crystal  space group  system  functional  result
HfZrTiN3  P-6m2  -  optB86b-vdW  N(E) within ~0.4 eV of E_F 0.295 states/eV per atom
YAu2  #139  -  PBEsol  basal-plane ρλ 16.45 10⁻¹⁶ Ω m²; out-of-plane (c-axis) ρλ product 13.87 10⁻¹⁶ Ω m²
Fr6H2BrCl3  #8  -  HSE06  cell volume per atom 43.9 Å³ per atom
V2TaSn  #63  -2.25% biaxial strain in the (001) plane  BEEF-vdW  theoretical band gap E_g 0.00 eV